- beta-LiGaO2: HSE06 calculated smallest direct band-gap energy E_g,dir 5.09 eV, calculated E_g^SOC 5.09 eV, ρ_calc 4.18 g/cm³, formation energy ΔE_cp relative to the most competing phases -100 meV atom⁻¹ [experiment: band gap 5.6 eV (orthorhombic), band gap 5.2 eV, density 4.19 g/cm³ (orthorhombic, class 2mm)]
- Zr4CN (space group Imma, #74), (110) facet: r²SCAN specific surface energy 1.7 J m⁻²